Simulation summary

r2SCAN run on HfZrOs4Si2 [P4/mmm], (113) surface finished: E_surf = 2.49 J/m²
r2SCAN+rVV10 run on In2Ga3AlAs6(112) surface [P1] finished: E_surf = 0.81 J/m²
r2SCAN run on Li2Sn3Br8(201) surface [C2/m] finished: E_surf = 0.08 J/m²
r2SCAN run on HfCoGe [Pnma], (112) surface finished: E_surf = 2.05 J/m²
r2SCAN+rVV10 run on TaOI3 [C2/m], (100) surface finished: E_surf = 0.17 J/m²
r2SCAN run on Ti2Co3Si [P63/mmc], (20-23) surface finished: E_surf = 2.58 J/m²
r2SCAN+rVV10 run on Ca2SnTe3(01-14) surface [P-3m1] finished: E_surf = 0.42 J/m²
r2SCAN run on ScMnCo(103) surface [Imma] finished: E_surf = 1.84 J/m²
r2SCAN+rVV10 run on Th2CAs(112) surface [I-42d] finished: E_surf = 1.43 J/m²
r2SCAN+rVV10 run on NaCl-type AmTe(100) surface finished: E_surf = 0.57 J/m²
r2SCAN run on ZnCo2F6(101) surface [P42/mnm] finished: E_surf = 0.78 J/m²
r2SCAN run on BaBeSiO2F4 [P21], (001) surface finished: E_surf = 0.05 J/m²